Simulation summary

According to DD-PBE0 on HSE06 geometries, a substitutional Bi impurity paired with a substitutional Te impurity in diamond cubic Si in Fd-3m (charge 0, spin 1/2, about C3v symmetry, nucleus: Si with 4 Si at 2.35 to 2.36 Å, 5.72 Å from the atom with the most spin, mean of 6 alike) (remark: probably depends on the cell's size; the isotropic part lacks core polarization) has an isotropic HFCC of ²⁹Si of -20.8 MHz and an A_dip(²⁹Si) (A∥ = A_iso + 2A_dip) of -0.31 MHz.